| crystal | symmetry | functional | remark | result |
|---|---|---|---|---|
| Ga2S3 | I-42d | G0W0 with the Wannier-Mott model (from r2SCAN) | - | lowest direct exciton energy (G0W0+BSE) 3.07 eV |
| scandium aluminate perovskite | - | G0W0 with the Bethe-Salpeter equation (from r2SCAN) | - | lowest direct exciton energy (G0W0+BSE) 6.95 eV; computed electron–hole binding energy counted in the optical gap E_opt 0.87 eV |
| silicon diselenide | I-42d | G0W0 with the Bethe-Salpeter equation (from r2SCAN) | - | lowest direct exciton energy (G0W0+BSE) 3.96 eV; computed electron–hole binding energy counted in the optical gap E_opt 0.17 eV |
| AlSi2S | P-3m1 | G0W0 with the Wannier-Mott model (from r2SCAN) | with the binding by the Wannier-Mott model | lowest direct exciton energy (G0W0+BSE) 2.30 eV |
| SnTiO4 | P2/c | G0W0 with the Bethe-Salpeter equation (from r2SCAN) | - | lowest direct exciton energy (G0W0+BSE) 4.19 eV; computed electron–hole binding energy counted in the optical gap E_opt 0.64 eV |
| ilmenite-type SnTiO3 | R-3 | G0W0 with the Wannier-Mott model (from r2SCAN) | with the binding by the Wannier-Mott model | lowest direct exciton energy (G0W0+BSE) 2.79 eV |
| chalcopyrite lithium gallium telluride | - | G0W0 with the Wannier-Mott model (from r2SCAN) | with the binding by the Wannier-Mott model | lowest direct exciton energy (G0W0+BSE) 2.99 eV |
| MgBi2S4 | Fd-3m | G0W0 with the Wannier-Mott model (from r2SCAN) | with the binding by the Wannier-Mott model | lowest direct exciton energy (G0W0+BSE) 2.94 eV |
| CaCN2 | R-3m | G0W0 with the Bethe-Salpeter equation (from r2SCAN) | - | lowest direct exciton energy (G0W0+BSE) 5.79 eV; computed electron–hole binding energy counted in the optical gap E_opt 0.88 eV |